Computed values

## mercurous iodide (space group P6_3mc), at a pressure of 0.5 GPa
RPA@r2SCAN results
enthalpy difference with respect to the I4/mmm structure: 386.8 meV per atom